DFT results

Q: What does r²SCAN give for Si_i at the 90° C-core Shockley partial in the basal plane of SiC in P63mc, No. 186 (4H polytype, Burgers vector 1/3⟨1-100⟩, line along ⟨11-20⟩, glide plane (0001), core structure: glide set, with the single-period reconstruction, one defect per 12.3 Å of line)?
A: The distance of its best site from the core's centre (charge 0) is 0.3 Å and the excess Voronoi volume of its best site in the clean core (charge 0) is -3.7 %.

Q: What does r²SCAN give for the cadmium vacancy in the tellurium core of the 30° Shockley partial in CdTe in F-43m, No. 216 (b = 1/6⟨112⟩, ξ ∥ ⟨110⟩, slip plane (111), lowest-energy core configuration found, one defect every 18.5 Å along the line)?
A: The distance of its best site from the core's centre (charge 0) is 3.7 Å.

Task: estimate the r²SCAN result for the Ga vacancy sitting at the Ga core of the perfect 60° dislocation in GaAs in F-43m, No. 216 (Burgers vector 1/2⟨110⟩, line along ⟨110⟩, glide plane (111), core structure: glide set, with a 5/7 ring and a single period, one defect per 16.0 Å of line).
Answer: distance of its best site from the core's centre (charge -1) 1.0 Å